DFT results

Calculations on the band of the bend of OH bonded to Si (mixed with the motion of the slab's own bonds; the lower in wavenumber of 2 such; one mode per cell) at the reacting site after the step O-HfCl3* + MeNH2 → O-HfCl2(NHMe)* + HCl (earlier: HfCl4 binds at O-H and loses Cl as HCl) on (101)-oriented alpha-cristobalite SiO₂ with 4.9 Q3 Si-OH surface sites per nm² (lateral cell size 1.6 nm²) with r²SCAN+rVV10 (remark: such values missed their lab check in r2SCAN+rVV10; the product may have lower forms; less sure, as it couples to atoms that were held) yield a harmonic wavenumber of 866 cm-1.